DFT results

| compound | symmetry | system | theory | electron affinity (EA) [eV] |
|---|---|---|---|---|
| InGaPSb | P3m1, No. 156 | (11-20) slab, slab thickness = 8.4 Å | DFT-LDA | 4.0 |
| MgZnO2 | P4/mmm | (110) surface, 8.4 Å film | DFT-LDA | 3.4 |